Computed values

## Pb₃(PO₄)₂ [C2]
GGA-PBE results
magnetization M: 0.00 μB per atom

## Ca₂Y₃Ni₃Si₇ [Amm2]
r²SCAN results
magnetization M: 0.00 μB per atom